Calculated properties

## the gas-phase ion-pair formation e⁻ + W(NtBu)2(NMe2)2 → W(NtBu)(NMe2)2⁺ + NtBu⁻ + e⁻
PBE0-D3(BJ)//ωB97X-D3(BJ) results
remark: not checked against measurements
thermodynamic energy threshold E_thr at 0 K: 10.73 eV

## gas-phase dissociative ionization e⁻ + BH2Et → BHEt + H⁺ + 2 e⁻
PBE0-D3(BJ)//ωB97X-D3(BJ) results
remark: not checked against measurements
thermodynamic energy threshold E_thr at 0 K: 17.89 eV

## the gas-phase dissociative ionization e⁻ + Cu(NH2) → Cu⁺ + NH2 + 2 e⁻
r2SCAN-D4//ωB97X-D3(BJ) results
remark: not checked against measurements
thermodynamic energy threshold E_thr at 0 K: 10.85 eV

## e + Ni(OAc)2 → OAc + Ni(OAc)+ + 2e (dissociative ionization, gas phase)
r2SCAN-D4//ωB97X-D3(BJ) results
remark: not checked against measurements; a ground state's spin is unsure
thermodynamic energy threshold E_thr at 0 K: 11.90 eV

## gas-phase dissociative ionization e⁻ + 1-C4H8 → allyl⁺ + CH3 + 2 e⁻, parent molecule: 1-butene, allyl: allyl radical
ωB97M-V//ωB97X-D3(BJ) results
thermodynamic energy threshold E_thr at 0 K: 11.19 eV

## dissociative electron ionisation of an isolated TaO2I molecule giving neutral TaOI, O⁺ and 2 outgoing electrons
CCSD(T)//ωB97X-D3(BJ) results
remark: not checked against measurements; a ground state's spin is unsure
thermodynamic energy threshold E_thr at 0 K: 20.58 eV

## gas-phase dissociative ionization e⁻ + GeMeCl2 → GeMeCl + Cl⁺ + 2 e⁻
B2GP-PLYP-D3(BJ)//ωB97X-D3(BJ) results
remark: not checked against measurements
thermodynamic energy threshold E_thr at 0 K: 15.50 eV

## gas-phase EI fragmentation AlHBr + e⁻ → [AlH]⁺ + Br + 2e⁻
PBE0-D3(BJ)//ωB97X-D3(BJ) results
remark: not checked against measurements
thermodynamic energy threshold E_thr at 0 K: 11.25 eV

## gas-phase dissociative electron attachment e⁻ + EtCHO → CH3CHCHO + H⁻, parent molecule: propanal
ωB97M-V//ωB97X-D3(BJ) results
remark: not checked against measurements
thermodynamic energy threshold E_thr at 0 K: 3.01 eV

## the gas-phase dissociative electron attachment e⁻ + ScH(vinyl)2 → ScH(vinyl)⁻ + C2H3
PBE0-D3(BJ)//ωB97X-D3(BJ) results
remark: not checked against measurements
thermodynamic energy threshold E_thr at 0 K: 2.85 eV

## gas-phase ion-pair formation e⁻ + AlCl(OEt) → AlCl⁻ + OEt⁺ (rearranged) + e⁻
PBE0-D3(BJ)//ωB97X-D3(BJ) results
remark: not checked against measurements
thermodynamic energy threshold E_thr at 0 K: 8.87 eV

## PdF2 + F⁻ channel of DEA to gaseous PdF3
ωB97M-V//ωB97X-D3(BJ) results
remark: not checked against measurements; a ground state's spin is unsure
thermodynamic energy threshold E_thr at 0 K: -1.58 eV